Formula, Symmetry, System, Functional, Remark, Result
Ga on W's site in amorphous WN, -, mean over sites, PBEsol on r²SCAN geometries, not checked against measurements; a learned potential made the glass, "formation energy of the substitutional atom, bulk Ga and W references 1.24 eV"
"TiN(111), with a full layer of O in the places of the next N, and H on one O in three, carrying the product of O-H* + RuO4 → O* and (RuO4·H)*", -, "H2 adsorbed, 0.93 nm² cell", optB88-vdW//r²SCAN+rVV10, not checked against measurements; a structure isn't fully relaxed; includes a rearrangement of the surface; the adsorbed molecule has a nearly broken bond; the reference surface relaxed to a lower form, molecular ΔE_ads (negative for binding) -0.95 eV
hydrogenated amorphous silicon nitride (SiN:H) with 20% H (modelled as Si44N62H26), -, one He atom, r²SCAN on r²SCAN+rVV10 geometries, not checked against measurements; the glass is a bond-switching model, "activation energy for permeation, from the gas phase to the top of the easiest path through the glass (median of 5 cells) 0.74 eV; median diffusion barrier over 5 cells (highest point on the lowest-barrier path through the glass, relative to the lowest-energy site) 0.63 eV"
amorphous In-Zn oxide (In:Zn = 1:3), -, "O atom (neighbours Zn at 1.95 Å (which has 4 O), Zn at 2.07 Å (4 O), Zn at 2.08 Å (4 O), In at 2.11 Å (5 O); 2.44 Å from the defect) at an O vacancy (charge 0; the missing O was bonded to 3 In and 1 Zn; nearest metals In at 2.0 Å, In at 2.0 Å, In at 2.7 Å, Zn at 2.7 Å and Zn at 2.9 Å)", r²SCAN ΔSCF, not checked against measurements; a learned potential made the glass; it may ionize in a larger cell, O 1s core-level shift (CLS) from the mean O binding energy in the pristine film 0.50 eV
H3O⁺-mediated Ga–N bond hydrolysis in Ga(OH)2(H2O)–NHGa(OH)2(H2O) (GaN cluster model) in aqueous solution, -, hydrolysis in 1 M etchant with 3 extra explicit solvent waters, PBE0-D3(BJ)/SMD//B3LYP-D4, "this method missed its lab check; the metal has fewer neighbors than in many solids, so may react far more easily than its film; the metal may hold too few waters; ωB97M-V's barriers on metals are below measured ones; forms with a further bridge, which can be much lower, were left out", ΔG‡ at 25 °C (maximum rise in G from the reactants or any prior minimum) 60.1 kJ mol⁻¹; base-10 logarithm of the per-bond Eyring rate in s⁻¹ at 25 °C and an etchant concentration of 1 mol L⁻¹ 2.3
gas-phase dissociative electron attachment e⁻ + nPrCOOH → CH3CH2CH2CO2⁻ + H, -, parent molecule: butyric acid, CCSD(T)//ωB97X-D3(BJ), not checked against measurements, thermodynamic energy threshold E_thr at 0 K 1.35 eV
AlH2Br adsorbed on Al-terminated Al3Ti(110), -, -, rev-vdW-DF2, this method missed its lab check, "surface binding energy of the adsorbate, Eb (negative if bound) -1.96 eV; formation energy relative to Al(s), HBr(g) and H2(g) -2.13 eV"
an adlayer of atomic Cl on Al/Co-terminated CoAl(110), -, 0.91 nm² cell, r²SCAN+rVV10//rev-vdW-DF2, not checked against measurements; at best metastable in rev-vdW-DF2; the energy of spin polarization is rev-vdW-DF2's; the slab's lower magnetic state isn't used, "mean formation energy per adsorbate at 13.2 per nm², against Cl2(g) -1.57 eV"
NiF2(110), -, "reaction Ni(acac)* + F* + Hacac(g) → Ni(acac)2* + HF(g) at a top Ni atom (originally bonded to 5 F), 1.20 nm² cell", r²SCAN+rVV10, not checked against measurements; crowded by its periodic images, reaction energy of the ligand's uptake 0.32 eV
borosilicate glass with four B to 15 Si (modelled as Si30B8O72), -, "reaction B-O + H2O → B-OH + H-O of one molecule with one B-O bond, at one 1.37 Å bond picked as typical, with the attacked B bonded to 3 O, and the leaving O to 1 B and 1 Si at an angle of 130° to the bond", PBE0-D3(BJ) on r²SCAN+rVV10 geometries, "barely checked against measurements; the glass is a bond-switching model; other bonds change too; probably about 0.2 eV too low, to judge by coupled cluster on molecules", transition-state energy above the molecule's lowest state beside the bond 1.35 eV
•Si≡Si3 defect near the HfSiO4/Si(001) interface, -, "0.6 Å into the Si from interface 1, the upper (001) face of Si against HfSiO4, total charge 0, reaction: Si• + HF → Si-F + H", LC-ωPBE, "one path at one site in one model; the released atom ends up bonded, not free; not checked against measurements", "energy difference between final and initial states, E_f − Ei 0.69 eV"
an isolated pair of neutral Li and Te atoms, -, "lowest electronic state found, relative to the separate atoms", scalar-relativistic r²SCAN, not checked against measurements, energy relative to the separated atoms at R = 0.8 Å 85.18 eV; energy relative to the separated atoms at R = 0.9 Å 54.43 eV; energy relative to the separated atoms at R = 1 Å 35.88 eV; energy relative to the separated atoms at R = 1.1 Å 24.30 eV; energy relative to the separated atoms at R = 1.2 Å 16.66 eV; energy relative to the separated atoms at R = 1.3 Å 11.34 eV
intralayer Cr interstitial in free-standing monolayer 2H-MoS2, -, -, r²SCAN+rVV10, -, thermodynamically stable charge state with the Fermi level at mid-gap 0.00 e
"near-interface trivalent silicon (two Si back bonds, one O back bond), Al2O3 on Si(001)", -, "0.6 Å into the Si from interface 1, the upper (001) face of Si against Al2O3, total charge 0, reaction: Si• + NH3 → Si-NH2 + H", RPBE, "one path at one site in one model; the bonds that change differ from those named; the released atom ends up bonded, not free; not checked against measurements", reverse activation energy 0.11 eV
Ta2N, P-31m, "Sn on N's site, the lowest of the inequivalent sites", r2SCAN meta-GGA, -, net Bader charge of tin -1.07 e; local magnetic moment on Sn 0.0 μ_B; V_rel 25.6 Å³; nearest Sn–Ta separation 2.53 Å; nearest Sn–N separation 3.15 Å
Cu2O(100) with 5.6 bridging OH per nm² (a model of copper's native oxide), -, "reaction [C4H10O3P]* + Ru(tmm)(CO)3 → [C4H10O3P]Ru(tmm)(CO)2* + CO (Ru(tmm)(CO)3 = tricarbonyl(trimethylenemethane)ruthenium) at a full inhibitor layer of butylphosphonic acid (bound by BuPO3H2 + OH* → PC4H10O3* + H2O; 5.6 per nm²), 1.43 nm² cell, gas at 10 Pa", transition-state theory on r²SCAN+rVV10, "not checked against measurements; from a constrained structure, not a true saddle; with estimated vibrations", "Arrhenius parameter Ea for the rate constant from the adsorbed state at 250 °C 7.03 eV; log10 of the pre-exponential factor for the reaction from the adsorbed state in s⁻¹ at 250 °C 12.9; log10 of the surface reaction rate constant relative to the adsorbed state, k in s⁻¹, T = 250 °C -54.8; log10 of the fraction of impinging molecules that react at 250 °C -69.9"
"ZrO2 (T phase, P42/nmc symmetry)", -, "coherent with the (101) plane of the polar phase at -3% biaxial strain, in its own most stable orientation", DFT (PBEsol), not checked against measurements, shortest cell edge in the pseudocubic setting 4.899 Å; intermediate edge length of the pseudocubic cell 5.106 Å; largest pseudocubic lattice parameter 5.203 Å
a bilayer of H-WSTe (Te-W-S from the bottom) on WSe2 in AbA CaC stacking, -, "sites lettered from the bottom, anions in capitals, strained to a common lattice", optB86b-vdW, not checked against measurements; sensitive to the choice of valence shells, ΔE relative to AbA BcB stacking -7.71 meV per unit cell; perpendicular distance between facing atomic planes of neighbouring layers 3.367 Å
an isolated pair of neutral Be atoms, -, "lowest electronic state found, relative to the separate atoms", scalar-relativistic CCSD(T), not checked against measurements, energy relative to the separated atoms at R = 0.05 Å 3516.2 eV; energy relative to the separated atoms at R = 0.07 Å 2280.9 eV; energy relative to the separated atoms at R = 0.1 Å 1403.5 eV; energy relative to the separated atoms at R = 0.125 Å 1020.3 eV; energy relative to the separated atoms at R = 0.15 Å 778.1 eV; energy relative to the separated atoms at R = 0.2 Å 492.3 eV
O vacancy near the interface of orthorhombic Hf0.5Zr0.5O2(100) on amorphous Al2O3, -, "0.0 Å into the amorphous Al2O3 from interface 1, total charge 0, reaction: among the atoms of the O vacancy + H2, a step that breaks Al-H and Al-H and forms Zr-H and Hf-H", HSE06 + transition-state theory with a kT/h prefactor, "one path at one site in one model; a more direct path may be much lower; a higher saddle may be missing; more than one step, with one saddle converged; not checked against measurements", log10 of the ZPE-corrected forward rate constant in s⁻¹ at 125 °C 0.0; log10 of the ZPE-corrected forward rate constant in s⁻¹ at 400 °C 5.5
cleavage of the Ti-O bond in Ti(OH)3-OSi(OH)3 (a model cluster for Ti silicate) by aqueous H3PO4, -, "pathway with the entering group first bound to the metal, at 1 M etchant with 3 more explicit waters", PBE0-D3(BJ)/SMD//B3LYP-D4, "this method missed its lab check; includes the metal's uptake of water; the metal may hold too few waters; forms with a further bridge, which can be much lower, were left out", "ΔGRC relative to isolated reactants (T = 25 °C) -12.5 kJ mol⁻¹; ΔG_TS1 relative to the sum of the isolated reactants (Ti–O bond making, T = 25 °C) -6.1 kJ mol⁻¹; Gibbs free energy of the first intermediate (bond intact, new non-water ligand on the metal) relative to the separated reactants at 25 °C -27.9 kJ mol⁻¹; G(TS2) − G(separated reactants) for H transfer at 25 °C 6.9 kJ mol⁻¹; relative Gibbs energy ΔG of INT2 (bond uncleaved, incoming non-water group bound to the metal, 25 °C, separated reactants as zero) -0.2 kJ mol⁻¹; relative Gibbs energy of TS3 (Ti-O scission, 25 °C, separated reactants = 0) 4.7 kJ mol⁻¹"
wurtzite AlN with 8.33% Ca and 8.33% Zr on the cation sublattice, -, "zero stress, single Al40Ca4Zr4N48 SQS, homogeneous polarization switching via the nonpolar h-BN-like phase", r²SCAN+rVV10, -, mean anion travel with respect to the cation sublattice 1.138 Å; average effective charge carried by an anion during switching -3.00 e
Ir(111) surface with a 1/4 ML (2×2) oxygen overlayer in fcc hollow sites, -, "N atom (bonded to H and 2 C, and to Ir of the surface) of intact adsorbed HNMe2, adsorbed at a surface density of 0.98 × 10¹⁴ per cm²", PBEsol ΔSCF on r²SCAN+rVV10 geometries, "its lab check passed, but had no case like this", "N 1s core-level binding energy (CLBE, Fermi-level reference, aligned to one measured peak) 399.93 eV"
"Hf0.5Zr0.5O2, polar orthorhombic phase (Pca21)", -, "in-plane lattice fixed to the polar phase's (111) plane at 0% biaxial strain, most stable orientation of this phase, one Hf16Zr16O64 special quasirandom structure", DFT (PBEsol), not checked against measurements, film energy relative to the polar orthorhombic phase (Pca2_1) film 0.0 meV per formula unit
amorphous Al2O3 with 7.2 OH per nm², -, "reaction O-[C4H12NSi]* + MoOCl4 → O-MoOCl3* + [C4H12NSi]Cl at a full inhibitor layer of bis(dimethylamino)dimethylsilane (bound by SiMe2(NMe2)2 + H* → SiC4H12N* + C2H7N; 1.8 per nm²), less one molecule per cell,, 1.11 nm² cell, gas at 10 Pa", transition-state theory on r²SCAN+rVV10, not checked against measurements; an unconfirmed saddle; one patch of a glass that a learned potential made; other bonds change too; the slab has a lower form; with estimated vibrations, "log10 of the net turnover frequency in s⁻¹ at 250 °C, neglecting competing reactions 3.6; log10 of the net turnover frequency in s⁻¹ at 400 °C, neglecting competing reactions 2.7; log10 of the net turnover frequency in s⁻¹ at 550 °C, neglecting competing reactions 2.0"
*MoOF → *MoF + *O over Mo(110), -, -, harmonic transition-state theory on rev-vdW-DF2, this method missed its lab check on barriers, "decadic logarithm of the forward rate coefficient in s⁻¹ at 200 °C 5.5; decadic logarithm of the forward rate coefficient in s⁻¹ at 300 °C 6.8; decadic logarithm of the forward rate coefficient in s⁻¹ at 400 °C 7.6; 300 °C reverse rate constant per site at unit coverages, log10(k/s⁻¹) 5.6"
gas-phase reaction GeCp2 → GeCp + Cp, -, -, CCSD(T)//PBE0-D3(BJ), not checked against measurements, bond strength as the dissociation enthalpy at T = 298 K 275.9 kJ mol⁻¹
SiBr3CH3 adsorbed on Si/Ti-terminated C54-TiSi2(131) (axes a < b < c), -, -, r²SCAN+rVV10//rev-vdW-DF2, the same calculation in rev-vdW-DF2 missed its lab check on binding energies, "G_ads (harmonic), 10 Pa, 200 °C 0.09 eV; G_ads (harmonic), 10 Pa, 300 °C 0.35 eV; G_ads (harmonic), 10 Pa, 400 °C 0.60 eV"
LaF3(0001), -, "ligand transfer F* + Hacac → acac* + HF, which hands acac to a top La atom (originally bonded to 9 F), 1.33 nm² cell", HSE06-D3(BJ)//r²SCAN+rVV10, r2SCAN+rVV10 missed its lab check on barriers; a higher saddle may lie on the way; a lower path may exist; other bonds change too, activation energy from the adsorbed state 0.93 eV; energy of the transition state relative to the isolated reactants -0.35 eV; reverse barrier from the adsorbed products 0.20 eV
Cu2HgSnTe4, "I-42m, no. 121", r2SCAN-relaxed structure, r²SCAN + Boltzmann transport with a constant mean free path, "this method missed its lab check; without dispersion, so weakly bound layers or chains may lie too far apart; its Fermi surface is small, so slight doping could change this greatly; it has a gap, or nearly one, in some functional, so may be no metal", nH(295 K) from the magnitude of the mean Hall coefficient 0.0113 ×10²² cm⁻³; ratio of Hall mobility to mean free path (in nm) at 295 K 6.08 cm²/Vs
amorphous InGaZnO_x (In/Ga/Zn molar ratio 2/2/1), -, "Ga atom (bonded to 4 O; 2.84 Å from the defect) at interstitial H (charge -1; as H on metal; nearest metals Ga at 1.8 Å, In at 1.9 Å, Ga at 2.8 Å, In at 3.1 Å and In at 3.3 Å)", r2SCAN meta-GGA, such values missed their lab check; a learned potential made the glass; usually not the lowest form at this charge, ⁷¹Ga QCC (C_Q) -18.9 MHz; EFG asymmetry parameter η 0.19
amorphous form of In2O3, -, "In atom (neighbours O at 2.05, 2.08, 2.12 and 2.33 Å; nearest metal In at 3.26 Å; 2.1 Å from the defect) with the most spin in its sphere at an O vacancy holding one H (charge 0; as H on metal; the missing O was bonded to 3 In; nearest metals In at 1.6 Å, In at 2.1 Å, In at 2.4 Å, In at 3.1 Å and In at 3.8 Å)", HSE06 on r²SCAN geometries, not checked against measurements; a learned potential made the glass; this method's Ga and In couplings were 30 to 70% too small in two measured radicals; the isotropic part lacks core polarization; this form is never the stable one in HSE06, ¹¹⁵In isotropic hyperfine coupling constant 1706 MHz; smallest-magnitude principal value of the ¹¹⁵In hyperfine tensor 1639 MHz; intermediate-magnitude principal value of the ¹¹⁵In hyperfine tensor 1641 MHz; A_max(¹¹⁵In) (hyperfine principal value of largest magnitude) 1837 MHz